DFT results

Q: What does PBEsol ΔSCF on r²SCAN+rVV10 geometries give for a surface Zr atom (bonded to 6 O, and to N of the adsorbate; 1.5 Å below the adsorbate-free surface's top heavy atom; one of 2 alike) beside the adsorbed product of the step O-H* + Zr(NMe2)4 → O-Zr(NMe2)3* + HNMe2 on ZrO$_{2}$(-111) (monoclinic, hydroxylated, bridging OH at 4.5 nm⁻²) (adsorbed at a surface density of 0.75 × 10¹⁴ per cm²) (remark: its lab check passed, but had no case like this; its calibration, in a metal, may not carry over; the product may have lower forms; less sure for a transition metal in a compound)?
A: The BE(Zr 3d5/2) relative to E$_{vac}$ of the surface prior to adsorption (single-line experimental calibration) is 185.69 eV.

Task: estimate the DD-PBE0 on HSE06 geometries result for the point defect Au$_\text{Si}$ in β-silicon nitride (charge +1, spin 1, about C1 symmetry, nucleus: N with 2 Si at 1.69 to 1.70 Å and 1 Au at 2.14 Å, 3.14 Å from the atom with the most spin).
Answer: ¹⁴N Fermi contact hyperfine constant 21.8 MHz, ¹⁴N anisotropic hyperfine constant b (A∥ = a + 2b) 9.87 MHz, e²Qq/h (¹⁴N) 4.01 MHz and spin-up minus spin-down electron count in the atom's Voronoi cell 0.423 electrons

Q: What does ωB97X-D3(BJ) give for gaseous SnH2(PH3) (name: dihydrido(phosphine)tin)?
A: The energy of zero-point vibrations is 1.062 eV, the lowest vibrational frequency in the harmonic approximation is 119 1/cm and the harmonic wavenumber of the highest-frequency mode is 2519 1/cm.

Q: What does scalar-relativistic LDA give for the O + Rh system (two neutral atoms in free space) (lowest state identified, atoms colliding head-on, vs. initial relative kinetic energy) (remark: not checked against measurements)?
A: The apsis of the collision at 1 eV is 1.280 Å, the apsis of the collision at 3 eV is 1.247 Å, the apsis of the collision at 10 eV is 1.160 Å, the apsis of the collision at 30 eV is 1.019 Å, the apsis of the collision at 100 eV is 0.822 Å and the apsis of the collision at 300 eV is 0.640 Å.

Q: What does binary-encounter-Bethe (BEB) theory on Hartree-Fock orbitals with an ωB97M-V threshold give for gaseous SiMe(NHMe) (name: methyl(methylamido)silicon) (remark: not checked against measurements)?
A: The ⟨σ$_{ion}$ v⟩ for Maxwellian electrons at kT_e = 2 eV is 6.5e-16 m³/s, the ⟨σ$_{ion}$ v⟩ for Maxwellian electrons at kT_e = 3 eV is 3.9e-15 m³/s, the ⟨σ$_{ion}$ v⟩ for Maxwellian electrons at kT_e = 5 eV is 2e-14 m³/s and the ⟨σ$_{ion}$ v⟩ for Maxwellian electrons at kT_e = 10 eV is 9.1e-14 m³/s.

Task: estimate the r²SCAN+rVV10 result for the etch step (*Si)2CF2 + HF(g) → (*Si)CHF2 + *SiF (HF breaking the C-Si back bond; once the site has reacted with 1 F2; C in place of the reacting Si atom) on F/Si(100)-(2×1) with F-Si-Si-F dimers (periodic slab with a lateral area of 1.18 nm²).
Answer: change in the slab's outward dipole per simulation cell on going from the unreacted surface to the saddle point -0.07 e Å, q$_{Hirshfeld}$(reacting Si, TS) 0.14 e, q$_{Hirshfeld}$(reacting C, TS) 0.04 e, q$_{Hirshfeld}$(reacting F, TS) -0.16 e, q$_{Hirshfeld}$(reacting H, TS) 0.05 e and Δμ$_{z}$ per cell (surface with adsorbed products − initial surface, z pointing out of the surface) -0.05 e Å

Q: What does HSE06 on r²SCAN geometries give for an O atom (bonded to 4 In at 2.11 to 2.21 Å) in a-InGaZnO$_{4}$ at a low density of 5.53 g/cm³ (pristine, quenched model 6) (remark: such values missed their lab check; a learned potential made the glass)?
A: The ¹⁷O NMR quadrupolar coupling parameter C_Q is 1.28 MHz.

Q: What does r²SCAN+rVV10 give for the reaction Te (adatom) + Si (top layer) → Te (top layer) + Si (adatom) (incorporation of an adatom) on clean Si(001)-(2×1) under −1.5% biaxial strain (2.29 nm² slab cell)?
A: The average bond length between the Te adatom and the host atoms is 2.52 Å and the avg. Te-host bond distance (top-layer site) is 2.63 Å.

Q: What does r2SCAN give for the point defect C$_\text{i}$ in cubic vanadium in #229 (most favorable position, C 6-fold coordinated by V) (remark: run without spin, though r2SCAN would give the crystal moments)?
A: The nearest C–V separation is 1.93 Å and the shortest distance from C to any V site of the undistorted host lattice is 1.49 Å.

Task: estimate the rev-vdW-DF2 result for an ordered monolayer of the thiol C6H6S (R-SH → RS* + ½ H2, R = phenyl) on adsorbate-free Mo(110) surface (surface density 4.77 molecules per nm², 2 in each cell) (remark: this kind of calculation missed its lab check).
Answer: adlayer thickness from the outermost atom of the uncoated surface to that of the adsorbates, disregarding hydrogen 6.3 Å

Task: estimate the r²SCAN+rVV10 result for SiCl4 adsorbed on hydroxylated α-Al2O3(0001), with 5.1 terminal OH and 5.1 bridging OH per nm² (coverage 0.73 per nm², intact) (remark: at best metastable, as a reacted form is lower in r2SCAN+rVV10).
Answer: E$_{def}$(surface) 0.61 eV, distortion energy of the adsorbate, E$_{dist}$,ads 1.29 eV, interaction energy between the deformed adsorbate and the deformed surface -2.31 eV, change in nonlocal dispersion energy on adsorption -0.43 eV, change in zero-point energy upon adsorption 0.02 eV and largest harmonic wavenumber of the adsorbed species 571 1/cm

Q: What does r²SCAN-D4//ωB97X-D3(BJ) give for the gas-phase dissociative ionization e⁻ + SMe → H2CS⁺ + H + 2 e⁻ (parent molecule: methanethiyl radical) (remark: not checked against measurements)?
A: The thermodynamic threshold energy at 0 K is 11.48 eV.

Q: What does RPBE give for cubic titanium nitride in #225 (stretched equally in all directions within (110), thickness unconstrained) (remark: past the first instability in r2SCAN)?
A: The true stress averaged over the two in-plane directions at ε$_{biax}$ = 10% is 38.4 GPa, the true stress averaged over the two in-plane directions at ε$_{biax}$ = 12% is 42.8 GPa, the true stress averaged over the two in-plane directions at ε$_{biax}$ = 14% is 46.4 GPa, the true stress averaged over the two in-plane directions at ε$_{biax}$ = 16% is 49.1 GPa, the true stress averaged over the two in-plane directions at ε$_{biax}$ = 18% is 51.1 GPa and the true stress averaged over the two in-plane directions at ε$_{biax}$ = 20% is 52.5 GPa.

Q: What does rev-vdW-DF2 on r²SCAN+rVV10 geometries give for Re (single atom) / free-standing pristine 1L 1H-WS$_{2}$ (remark: not checked against measurements; assumes that the spin changes freely; a lower state that displaces an atom of the sheet isn't counted)?
A: The cross-layer diffusion barrier from the global-minimum site is 2.48 eV.

Task: estimate the r²SCAN+rVV10//rev-vdW-DF2 result for CH3CNCH3 adsorbed on Al/Sc-terminated Al3Sc(111) (remark: the same calculation in rev-vdW-DF2 missed its lab check).
Answer: energy of formation from CH$_{4}$(g), NH$_{3}$(g) and H$_{2}$(g) 2.43 eV

Q: What does PW6B95-D3(BJ)//ωB97X-D3(BJ) give for the vapor-phase conversion of Ru(CO)$_{3}$ into RuH(CH$_{3}$O)(CO)$_{3}$ via CH$_{3}$OH oxidative addition (remark: the same calculation in ωB97M-V missed its lab check on activation energies)?
A: The enthalpy barrier at 298 K with respect to the free reactants on the singlet potential energy surface is -7.9 kJ/mol.

Task: estimate the ωB97M-V/SMD//B3LYP-D4 with 12 explicit outer waters plus a DLPNO-CCSD(T) correction found without them result for the reaction [Sb(OH)$_{4}$]⁻ + H$_{4}$SiO$_{4}$ ⇌ [Sb(H$_{2}$SiO$_{4}$)(OH)$_{2}$(H$_{2}$O)]⁻ + H$_{2}$O in aqueous solution (ligand, in any protonation state: silicate) (remark: not checked against measurements, and ωB97M-V/SMD's mean absolute error on binding constants is 1.8 log units).
Answer: base-10 logarithm of the equilibrium constant at 25 °C 4.3

Task: estimate the r²SCAN-D4//ωB97X-D3(BJ) result for the gas-phase dissociative electron attachment e⁻ + SnH2I → SnHI + H⁻ (remark: not checked against measurements).
Answer: thermodynamic threshold energy at 0 K 1.03 eV

Task: estimate the r²SCAN+rVV10 result for 4-methylamino-3-penten-2-one adsorbed on bare Cu(111) (coverage 1.14 per nm², intact).
Answer: E$_{def}$(surface) 0.07 eV, distortion energy of the adsorbate, E$_{dist}$,ads 0.11 eV, interaction energy between the deformed adsorbate and the deformed surface -1.34 eV and change in nonlocal dispersion energy on adsorption -0.65 eV

Task: estimate the ωB97X-D3(BJ) result for gaseous Ru(OAc) (name: (acetato)ruthenium).
Answer: centre-to-ligand Ru–O distance 2.218 Å and angle between two Ru–O bonds 59 deg

Task: estimate the LC-ωPBE result for a Si dangling bond (Si₂Ge back-bonds) near the interface of HfO$_{2}$/SiO$_{2}$ with Si$_{0.5}$Ge$_{0.5}$(001) strained to the Si lattice (0.5 Å into the Si0.5Ge0.5 from interface 1, the upper (001) face of Si0.5Ge0.5 against SiO2, total charge 0, reaction: Si• + H2 → Si-H + H) (remark: one path at one site in one model; the bonds that change differ from those named; the released atom ends up bonded, not free; the same calculation in HSE06 missed its lab check).
Answer: forward barrier height 1.50 eV, back-reaction barrier, E$_{b}$,rev 1.32 eV and ΔE$_{rxn}$ 0.19 eV

Q: What does HSE06 give for Mg on In's site next to a vacancy of O in bixbyite In2O3 in Ia-3 (charge +2, spin 1/2, on the In site with 6 O at a mean 2.19 Å, about C1 symmetry, nucleus: O with 1 Mg at 2.03 Å and 2 In at 2.26 to 2.27 Å, with the most spin)?
A: The ¹⁷O isotropic hyperfine coupling constant is -53.5 MHz, the b(¹⁷O) in A∥ = a + 2b is -96.6 MHz, the ¹⁷O quadrupolar coupling constant C$_{Q}$ is -10.4 MHz, the η is 0.19, the spin-up minus spin-down electron count in the atom's Voronoi cell is 0.632 electrons and the s-orbital spin population in the atom's PAW sphere is 0.011 electrons.

Q: What does optB88-vdW//rev-vdW-DF2 give for Ru(cyclo[C(CHCH3)CHCHCHCH])(EtCp) adsorbed on Ru(10-11) (remark: the same calculation in rev-vdW-DF2 missed its lab check)?
A: The formation energy (reference species: Ru(s), CH$_{4}$(g), H$_{2}$(g)) is 10.35 eV.

Task: estimate the LAK + Landauer transport result for the Σ17 (530)[001] symmetric tilt grain boundary in CsCl-type RhAl (remark: the same calculation in r2SCAN missed its lab check on pure metals' clean boundaries).
Answer: Sharvin-corrected specific resistance 3.81 fΩ m², average reflection probability R 61.3 % and G/A (Landauer) 0.1607 ×10¹⁵ S/m²